According to r2SCAN, AlHF$_2$ [P1, no. 1] has a density of 2.68 g/cc, a decomposition energy ΔE$_d$ (compound minus competing phases) of 36 meV/atom and a cohesive energy E$_c$ of 4.49 eV atom⁻¹.
According to r²SCAN+rVV10, the (001) surface of tantalum oxide trifluoride [Immm, no. 71] has a valence band maximum below the vacuum level of 10.01 eV.